Computed values

| compound | case | functional | remark | result | measured |
|---|---|---|---|---|---|
| ClF3 adsorbed on bare bixbyite In2O3(111) | coverage 0.56 per nm², intact | rev-vdW-DF2//r²SCAN+rVV10 | not checked against measurements; partly dissociated, with a bond stretched by over 18%; at best metastable, as a reacted form is lower in r2SCAN+rVV10 | adsorption energy, defined as E(adsorbate/surface) − E(surface) − E(free adsorbate) -1.51 eV | - |
| Zr at the Σ9 (221)[1-10] symmetric tilt grain boundary in bcc Mo | substituting on the most open Mo site, one solute atom per 0.89 nm² | r2SCAN meta-GGA | this method missed its lab check | E_seg relative to a substitutional site in bulk Mo (negative if bound) -1.49 eV | - |
| hafnon (hafnium orthosilicate) | F_O, charge +1, Cs symmetry | r2SCAN meta-GGA | - | fluorine–silicon bond distance in the defect center 1.676 angstrom; total magnetic moment (spin contribution) 0 μB | - |
| indium(III) phosphide (InP) | Cd_In | HSE06 + a hydrogenic model with r²SCAN's band mass | not checked against measurements | trap level Et − Ev (0/-) 0.04 eV; trap depth Ec − Et (0/-) 1.37 eV | InP (F-43m): defect level above the valence band 0.057 eV (for Cd, acceptor) |
| CHCHCHCHCCHC* dissociation into CHCHCCHC* and C2H2* on Rh(111) | - | rev-vdW-DF2 | this method missed its lab check | activation barrier relative to the adsorbed reactant 1.16 eV | - |
| Ga-O bond cleavage by HCl in aqueous solution in Ga(OH)2(H2O)-OSn(OH)3 (a cluster model for In, Ga, Zn or Sn oxides such as IGZO or ITO) | 3 further explicit waters, etchant at 1 mol/L, its parts already together, a path on which the metal first binds the new group | PBE0-D3(BJ)/SMD//B3LYP-D4 | this method missed its lab check; the change with temperature is unreliable; the vibrations don't confirm a saddle; the metal has fewer neighbors than in many solids, so may react far more easily than its film; the metal may hold too few waters; ωB97M-V's barriers on metals are below measured ones; forms with a further bridge, which can be much lower, were left out | log10 of the per-bond transition state theory rate in s⁻¹ at 80 °C with 1 M preformed etchant complex 9.4 | - |
| H2O* + O* → 2 OH* on the Si-terminated NiSi2(111) surface | - | r²SCAN+rVV10//rev-vdW-DF2 | not checked against measurements | energy of reaction with all species adsorbed separately -2.21 eV | - |
| m-zirconium dioxide | (Ta_Zr + H_i) complex, charge 0, C1 symmetry, local vibrational mode: the highest of 3, mainly a stretch of Ta-H | r2SCAN meta-GGA | - | harmonic wavenumber 1883 cm^-1; harmonic wavenumber with deuterium substituted for the hydrogen atom of the defect 1339 cm^-1 | - |
| TiBr4 adsorbed on hydroxylated anatase TiO2(001), with 4.7 terminal OH per nm² | coverage 0.78 per nm², intact | r²SCAN+rVV10 | the real surface's reconstruction is left out | surface deformation energy 2.11 eV; deformation energy of the adsorbate 1.86 eV; adsorbate-slab interaction energy, excluding deformation energies -4.92 eV; change in nonlocal dispersion energy on adsorption -0.64 eV; change in zero-point energy upon adsorption 0.02 eV; highest normal-mode wavenumber of the adsorbate in the harmonic approximation 666 cm^-1 | - |
| Sc-substituted wurtzite GaN (58.3% cation-site substitution) | stress-free, one quasi-random Sc28Ga20N48 cell | r2SCAN meta-GGA | not checked against measurements | kt^2 41.0 % | - |
| AlHF2* → AlF2* + H* on Al/Ir-terminated IrAl(110) | - | harmonic transition-state theory on r²SCAN+rVV10//rev-vdW-DF2 | the same calculation in rev-vdW-DF2 missed its lab check on barriers; a bond is so stretched that an adsorbate may be little more than its pieces | log10 kf(200 °C) in s⁻¹ 11.3; log10 kf(300 °C) in s⁻¹ 11.7; log10 kf(400 °C) in s⁻¹ 11.9 | - |
| bare Mo(110) surface relative to amorphous HfO2 with 6.7 OH nm⁻² | initial uptake of MoCl5 after the inhibitor 3-hexyne (100 Pa; a full layer wherever it stays), precursor at 10 Pa | transition-state theory on rev-vdW-DF2//r²SCAN+rVV10 (no better than guessing on published processes) | this method missed its lab check on sticking probabilities; first steps on ideal surfaces, not a film's selectivity; one patch of a glass that a learned potential made; the limits are for a further step that takes 1 s or no time; this approach missed its lab check on selectivity; uptake on HfO2 may be too high; uptake on Mo(110) is rough | lower limit of log_10[R_uptake(Mo(110))/R_uptake(HfO2)] at 250 °C -3.0; lower limit of log_10[R_uptake(Mo(110))/R_uptake(HfO2)] at 400 °C -6.3; lower limit of log_10[R_uptake(Mo(110))/R_uptake(HfO2)] at 550 °C -8.5; upper bound on log10 of the uptake-rate ratio, Mo(110) to HfO2, at 250 °C -0.1; upper bound on log10 of the uptake-rate ratio, Mo(110) to HfO2, at 400 °C -0.8; upper bound on log10 of the uptake-rate ratio, Mo(110) to HfO2, at 550 °C -1.4 | - |
| α-cristobalite SiO2(101) with 4.9 single silanols per nm² | band of the symmetric C-H stretch of CH3 bonded to C (2 modes per cell) at the reacting site after the step O-H* + Hf(MeCp)2Me(OMe) → O-Hf(MeCp)2(OMe)* + CH4, 1.6 nm² cell | r²SCAN+rVV10 | the product may have lower forms | mean bond distance of the stretching bonds 1.094 angstrom; bond-parallel Cartesian force constant k∥ between the two bonded atoms 29.7 eV/Å² | - |
| wurtzite AlN with Ca on 16.7% of the cation sites and Ti on 16.7% of the cation sites | (0001) film at -2% biaxial strain, one quasi-random Al32Ca8Ti8N48 cell | r²SCAN+rVV10 | - | mean Born effective charge of Al, ⊥ c 2.66 e; mean Z*∥(Al), parallel to c 2.76 e; mean Born effective charge of Ca, ⊥ c 2.24 e; mean Z*∥(Ca), parallel to c 2.28 e; mean Born effective charge of Ti, ⊥ c 3.40 e; mean Z*∥(Ti), parallel to c 3.54 e | - |
| slab model of the orthorhombic Pca21 Hf0.5Zr0.5O2 (001) surface (free-standing, 6 cation layers) | polar axis c, Hf and Zr in alternate planes, 1×2 cell, with 1 × (F⁻ added on the positive face and O replaced by F on the negative face) per 53 Å² cell | one-shot HSE06 on r²SCAN+rVV10 orbitals and geometries | this method missed its lab check; the k-mesh can miss a band edge | ionisation energy from the bulk band edge (polarisation's positive face) 8.84 eV; bulk-referenced ionization potential of the negatively polarized surface 8.93 eV | - |
| gas-phase reaction Ni(tmeda)Cl2 → Ni(CH3N(CH2)CH2CH2N(CH3)CH3)Cl + HCl | tmeda: tetramethylethylenediamine | transition-state theory on CCSD(T)//PBE0-D3(BJ) with Lindemann falloff | the same calculation in ωB97M-V missed its lab check on main-group rates; the saddle lies below the separated products; the program warned about an electronic state; a ground state's spin is unsure; a bond opens before this saddle, over an unknown barrier | log₁₀ kub (s⁻¹), upper bound at T = 300 °C and p(N2) = 100 Pa -6.6 | - |
| hydrogenated amorphous carbon (a-C:H) with 36% H (modelled as C96H54) | one H2 molecule | PBE0-D3(BJ) on r²SCAN+rVV10 geometries | the same calculation in r2SCAN+rVV10 missed its lab check on average over such films; the glass is a bond-switching model | 5-cell median of the bottleneck energy on the easiest permeation path through the glass, relative to the permeant in vacuum 0.53 eV; median diffusion barrier over 5 cells (highest point on the lowest-barrier path through the glass, relative to the lowest-energy site) 0.68 eV | - |
| GaN (space group P63mc) doped with 1.2×10²¹ cm⁻³ Be (2.78% of the Ga sublattice) | periodic array of neutral dopants, at the undoped r2SCAN lattice, no spin-orbit coupling | LAK on r²SCAN geometries | not checked against measurements | zone-folding-corrected Fermi velocity ratio vF(doped)/vF(undoped band) 0.98; unfolded-band spectral weight at kF 90 %; site-projected band weight on Be (Fermi surface) 0.6 %; projection of the pristine host band onto the atom the dopant replaces, at the Fermi surface 0.7 % | - |
| m-HfO2 (010) slab in vacuum (P21/c, 6 cation layers) | in-plane lattice relaxed, with areas as cut, bare | one-shot HSE06 on r²SCAN+rVV10 orbitals and geometries | not checked against measurements | γ_surf (mean of both faces) 1.4 J m⁻²; ΔE vs. bulk monoclinic (P21/c) 379.4 meV per cation | - |
| clean RuAl(110) surface | Cl atom (bonded to Si; one of 2 alike) of intact adsorbed Si2Cl6, coverage 1.00 per nm² | r²SCAN ΔSCF on r²SCAN+rVV10 geometries | its lab check passed, but had no case like this; at best metastable, as a reacted form is lower; a charge-transfer final state, so the main line may lie higher | Cl 2p3/2 BE (vs. EF, one-point calibration to experiment) 200.59 eV | - |
| the reaction RuO(PhEt)* → RuO* + PhEt* on Ru(10-15) | PhEt: ethylbenzene | harmonic transition-state theory on rev-vdW-DF2 | this method missed its lab check on barriers; the barrier may be too low, as DFT didn't follow the whole path | log10 kf(200 °C) in s⁻¹ 9.9; log10 kf(300 °C) in s⁻¹ 10.5; log10 kf(400 °C) in s⁻¹ 10.8; log10(k_rev/s⁻¹) at 300 °C, per site at unit coverages 7.3 | - |
| amorphous InGaZnO4 (a-InGaZnO4) | H atom (of a hydroxyl; nearest O at 0.975 and 1.92 Å; its O has Ga at 1.92 Å (which has 4 O), Zn at 2.16 Å (5 O)) at interstitial H (charge +1; as a hydroxyl; nearest metals Ga at 2.3 Å, Zn at 2.4 Å, Zn at 2.6 Å, In at 2.8 Å and In at 2.8 Å) | LAK on r²SCAN geometries | such values missed their lab check, which had only other elements; a learned potential made the glass; includes a lasting rearrangement of the glass | C_Q(²H) 0.266 MHz; quadrupolar asymmetry parameter ηQ 0.01 | - |
| H-covered 4H-SiC(0001) with bilayer steps, apart from the reacting sites | reaction AlCl3(g) → AlCl2* + Cl* (dissociative adsorption) at two neighbouring atoms of a step's edge (bare C and bare C), 2.62 nm² cell | r²SCAN+rVV10 | - | ΔZPE of reaction (separated reactants → product) 0.05 eV | - |
| gas-phase reaction Ru(acac)3 + HF → RuF(acac)2 + Hacac | acac: acetylacetonato | ωB97M-V//PBE0-D3(BJ) | not checked against measurements; the saddle lies below the separated products; the barrier from the reactants' complex may be much higher | HTS − ΣH(separated reactants) at 298 K, one step 75.4 kJ/mol; apparent Gibbs free energy barrier of the single step at 298 K and 1 bar, relative to infinitely separated reactants 116 kJ/mol; apparent Gibbs free energy barrier of the single step at 500 K and 1 bar, relative to infinitely separated reactants 145 kJ/mol; apparent Gibbs free energy barrier of the single step at 700 K and 1 bar, relative to infinitely separated reactants 175 kJ/mol | - |
| CCCCC* → CCCC* + C* step on silicon-terminated C54-TiSi2(111) | - | rev-vdW-DF2 | not checked against measurements; the surface itself rearranges | energy of reaction with all species adsorbed separately 0.43 eV | - |
| CpH adsorbed on bare Cu(111) | coverage 1.14 per nm², intact | r²SCAN+rVV10 | - | surface deformation energy 0.16 eV; deformation energy of the adsorbate 0.51 eV; adsorbate-slab interaction energy, excluding deformation energies -1.60 eV; change in nonlocal dispersion energy on adsorption -0.52 eV | - |
| F–La pair (neutral atoms, isolated) | lowest electronic state found, head-on collision, by centre-of-mass energy | scalar-relativistic Hartree-Fock | not checked against measurements; the basis may hold a barely bound electron too tightly | apsis of the collision at 3000 eV 0.3274 angstrom | - |
| In2S3 (monolayer, structure type α-In2Se3) | at +1% biaxial strain, in a form with sixfold metals and the middle anion moved towards a lower metal, on the polar form's lattice | GGA-PBEsol | not checked against measurements | ΔE_tot w.r.t. the polar polymorph 0.86 meV per 5-atom cell | - |
| amorphous In-Ga-Zn oxide (In:Ga:Zn = 1:1:4) | O atom (of a hydroxyl; neighbours Ga at 1.94 Å (which has 4 O), Zn at 2.06 Å (4 O), In at 2.57 Å (6 O); H at 0.970 Å; 0.97 Å from the defect) at interstitial H (charge -1; as a hydroxyl; nearest metals Ga at 2.5 Å, Zn at 2.7 Å, In at 2.8 Å, Ga at 3.4 Å and Zn at 3.6 Å) | LAK on r²SCAN geometries | such values missed their lab check; a learned potential made the glass; metals trap two of the electrons, and in HSE06 such forms are almost never as stable as charge +1; includes a lasting rearrangement of the glass | oxygen-17 quadrupolar coupling C_Q -6.39 MHz; quadrupolar asymmetry parameter ηQ 0.26 | - |
| Si(100)-2×1 surface saturated with H–Si–Si–NH2 dimers, all oriented the same way within a row | intact adsorbed AlCl3, coverage 0.85 per nm² | r²SCAN on r²SCAN+rVV10 geometries | - | ΔE_vac relative to the adsorbate-free surface 1.16 eV | - |
| amorphous In-Ga-Zn oxide (In:Ga:Zn = 4:2:3) | O atom (bonded to 1 In and 2 Ga; 2.46 Å from the defect) at an O vacancy (charge +2; the missing O was bonded to 1 Ga and 2 Zn; nearest metals Zn at 2.0 Å, Ga at 2.1 Å, Zn at 2.3 Å, In at 3.5 Å and Ga at 3.6 Å) | r2SCAN meta-GGA | such values missed their lab check; a learned potential made the glass | oxygen-17 quadrupolar coupling C_Q 5.58 MHz; quadrupolar asymmetry parameter ηQ 0.71 | - |
| dissociation of adsorbed SiI2CH3 into adsorbed CH3 and SiI2 on the Si-terminated TaSi2(10-12) surface | - | harmonic transition-state theory on rev-vdW-DF2 | this method missed its lab check on barriers | log10 kf(200 °C) in s⁻¹ 1.3; log10 kf(300 °C) in s⁻¹ 3.2; log10 kf(400 °C) in s⁻¹ 4.6; log10(k_rev/s⁻¹) at 300 °C, per site at unit coverages 4.7 | - |